Computed values

compound; symmetry; method; result
KCu2NbS4; Ama2; a photovoltaic cell's simulation (drift-diffusion, with HSE06's gap and AMSET on r2SCAN's bands); η_PV (520 nm laser illumination) 0.00 %
In3AsP2; Cc; a photovoltaic cell's simulation (drift-diffusion, with HSE06's gap and AMSET on r2SCAN's bands); "η_PV (520 nm laser illumination) 22.5 %; PV cell fill factor under monochromatic laser light at 520 nm 79 %; J_sc/P_in (520 nm laser) 410 mA/W; open-circuit voltage under 520 nm laser illumination 0.70 V"
InAuSe2; I-42m; a photovoltaic cell's simulation (drift-diffusion, with HSE06's gap and AMSET on r2SCAN's bands); η_PV (520 nm laser illumination) 0.00 %
NbS3-I; -; a photovoltaic cell's simulation (drift-diffusion, with HSE06's gap and AMSET on r2SCAN's bands); "η_PV (520 nm laser illumination) 17.2 %; PV cell fill factor under monochromatic laser light at 520 nm 75 %; J_sc/P_in (520 nm laser) 402 mA/W; open-circuit voltage under 520 nm laser illumination 0.57 V"
CdCu2GeSe3S; Cm; a photovoltaic cell's simulation (drift-diffusion, with HSE06's gap and AMSET on r2SCAN's bands); "η_PV (520 nm laser illumination) 23.9 %; PV cell fill factor under monochromatic laser light at 520 nm 79 %; J_sc/P_in (520 nm laser) 416 mA/W; open-circuit voltage under 520 nm laser illumination 0.73 V"
Sn2Zn2SbP3; C2; a photovoltaic cell's simulation (drift-diffusion, with HSE06's gap and AMSET on r2SCAN's bands); "η_PV (520 nm laser illumination) 24.1 %; PV cell fill factor under monochromatic laser light at 520 nm 79 %; J_sc/P_in (520 nm laser) 418 mA/W; open-circuit voltage under 520 nm laser illumination 0.73 V"
AgGaTeS; Cc; a photovoltaic cell's simulation (drift-diffusion, with HSE06's gap and AMSET on r2SCAN's bands); "η_PV (520 nm laser illumination) 41.9 %; PV cell fill factor under monochromatic laser light at 520 nm 85 %; J_sc/P_in (520 nm laser) 412 mA/W; open-circuit voltage under 520 nm laser illumination 1.19 V"